Simulation summary

PBEsol ΔSCF on r²SCAN+rVV10 geometries gives a C atom (in C3H7O2Si; bonded to H and 2 O) of the adsorbed product of the step O-SiMe2(NMe2)* + HCOOH → O-SiMe2(O2CH)* + HNMe2 (earlier: SiMe2(NMe2)2 binds at O-H and loses NMe2 as HNMe2) on α-cristobalite SiO$_2$ (101) with silanol number α$_{OH}$ = 4.9 nm⁻² (single silanols) (surface concentration Γ = 0.61 nm⁻²) (remark: not checked against measurements; the product may have lower forms; less sure, as electrons probably drifted into a level that the hole pulls down) a C 1s binding energy shift vs. gaseous HCOOH (reference C bonded to H and 2 O) of -0.28 eV.